First-principles data

HSE06+BSE gives ZnCaSiGeN4 (No. 82) (+1% biaxial strain in the (001) plane) a refractive index at 589 nm with excitons of 2.358.

r²SCAN+rVV10 gives Ag2InNiF8 (P2/m) a net moment of 0.08 μB per atom.

optB88-vdW predicts that AlCdCl5 (No. 71) has a lowest optical phonon at the zone centre (negative if imaginary) of -76.98 cm⁻¹.

GGA-PBEsol gives GaW3C2 (No. 194) (-2.4% biaxial strain in the (0001) plane, other dimensions held) a computed band gap of 0.00 eV.